Simulation summary

An O atom (bonded to 2 Ga and 1 Zn; 2.63 Å from the defect) at interstitial H (charge -1; as a hydroxyl; nearest metals Zn at 2.3 Å, Zn at 2.6 Å, Zn at 2.6 Å, In at 2.7 Å and Zn at 2.9 Å) in melt-quenched amorphous InGaZnO4 (quench rate 3 K/ps) was studied in HSE06 on r²SCAN geometries (remark: such values missed their lab check; a learned potential made the glass; metals trap two of the electrons, and in HSE06 such forms are almost never as stable as charge +1; includes a lasting rearrangement of the glass), where its C_Q (e²qQ/h) of ¹⁷O equals 5.25 MHz.